First-principles data

Compound; Space group; System; Method; Theoretical band gap [eV]; experimental value
NaLiS; F-43m; -; PBE; 3.1; -
In3P2Sb; Imm2; (010) surface, 12.9 Å film; r2SCAN; 0.8; -
PdNiGe2; -; (100) surface slab, about 9 Å thick (on the ordered crystal's own axes), with Ir for the outermost Ni; PBE; 0.0; -
Ga2SeS; P-3m1; -; r2SCAN+D3(BJ); 1.6; -
La2YNbO7; Ama2; -; HSE06@PBE; 4.9; -
Nb2CN; P4/mmm; -; AM05; 0.0; -
SiGe; Pmma; (100) surface, 4.0 Å film, hydrogen-capped; revPBE; 2.2; Si0.5Ge0.5 (alloy, amorphous): optical gap 1.43 eV (film, hydrogenated a-Si,Ge:H, about 50 at.% Ge, magnetron sputtered, Tauc plot)
zinc-blende BAs(110) slab; -; 10.1 Å film; PBE; 0.5; BAs (cubic, F-43m): band gap 2.1 eV (single crystal, (110) face, approximate, interior of cleaved surface, p-type, possible tip-induced band bending, scanning tunnelling spectroscopy)